{"compound": "MgScInZn", "space_group": "Pmmm", "method": "HSE12s", "lowest optical phonon frequency at Γ (imaginary shown as negative) [cm-1]": 92.41}
{"compound": "SrMgZnGa2", "space_group": "I-4m2", "system": "at 3 GPa", "method": "HSE", "lowest optical phonon frequency at Γ (imaginary shown as negative) [cm-1]": 98.93}
{"compound": "CsCl-type FeV", "system": "-3% (001) biaxial strain, out-of-plane dimension fixed", "method": "GGA-PBEsol", "lowest optical phonon frequency at Γ (imaginary shown as negative) [cm-1]": 236.0}
{"compound": "SnMoS3Te", "space_group": "P3m1", "system": "at 4 GPa", "method": "r2SCAN+D3(BJ)", "lowest optical phonon frequency at Γ (imaginary shown as negative) [cm-1]": 23.06}
{"compound": "BaSr₂Mg₂O₅ (barium strontium magnesium oxide)", "space_group": "C2/m", "method": "r²SCAN", "lowest optical phonon frequency at Γ (imaginary shown as negative) [cm-1]": -163.0, "⟨ε∞⟩": 3.656, "directionally averaged long-wavelength refractive index": 1.912}
{"compound": "CuAlSiSe4", "space_group": "I-4", "method": "PET-MAD-S 1.6 (machine-learned potential)", "lowest optical phonon frequency at Γ (imaginary shown as negative) [cm-1]": 72.30, "mean κ_lat (T = 300 K) [W/(m·K)]": 5.683, "κL (⊥ c, 300 K) [W/(m·K)]": 5.282, "lattice thermal conductivity parallel to c (300 K) [W/(m·K)]": 6.486, "orientation-averaged phonon thermal conductivity at 300 K for isotopically pure material [W/(m·K)]": 5.770}
{"compound": "Sr₄ZnIn intermetallic", "space_group": "P4/mmm", "system": "uniaxial [001] strain of -1.2%", "method": "r²SCAN", "lowest optical phonon frequency at Γ (imaginary shown as negative) [cm-1]": 34.48}
{"compound": "CaSn2Se3", "space_group": "Immm", "method": "PET-OMat-S+D3(BJ) (machine-learned potential)", "lowest optical phonon frequency at Γ (imaginary shown as negative) [cm-1]": 48.06}
{"compound": "CdZnS2", "space_group": "R3m", "system": "-1.6% uniaxial strain along [0001]", "method": "GGA-PBEsol", "lowest optical phonon frequency at Γ (imaginary shown as negative) [cm-1]": 50.66}
{"compound": "KSr₄ intermetallic", "space_group": "R3̄m", "method": "PET-OMAD-S (machine-learned potential)", "lowest optical phonon frequency at Γ (imaginary shown as negative) [cm-1]": 55.51}
{"compound": "TaTiW₄Mo₂ intermetallic", "space_group": "P4̄m2", "method": "PET-MAD-S 1.6 (machine-learned potential)", "lowest optical phonon frequency at Γ (imaginary shown as negative) [cm-1]": 118.5}
{"compound": "Zr₂GeC", "space_group": "R3m", "method": "HSE", "lowest optical phonon frequency at Γ (imaginary shown as negative) [cm-1]": 100.8}
{"compound": "Zn2Ge2P3As", "space_group": "C2", "method": "GGA-PBEsol", "lowest optical phonon frequency at Γ (imaginary shown as negative) [cm-1]": 83.99}
{"compound": "Cs₂LiAuF₆ (cesium lithium gold fluoride)", "space_group": "I4/mmm", "system": "sheared by +2.25% between the [110] and [001] axes", "method": "GGA-PBEsol", "lowest optical phonon frequency at Γ (imaginary shown as negative) [cm-1]": 54.45, "⟨ε∞⟩": 2.765, "directionally averaged long-wavelength refractive index": 1.663}
{"compound": "ZnCdSn₂P₂As₂", "space_group": "C2", "system": "uniaxial [001] strain of +1%", "method": "GGA-PBEsol", "lowest optical phonon frequency at Γ (imaginary shown as negative) [cm-1]": 56.85}
{"compound": "BaGaInS4", "space_group": "P4/nbm", "system": "on the lattice of SrGaInS4", "method": "GGA-PBEsol", "lowest optical phonon frequency at Γ (imaginary shown as negative) [cm-1]": 40.35, "⟨ε∞⟩": 6.011, "directionally averaged long-wavelength refractive index": 2.452, "double refraction (ne − no)": 0.301}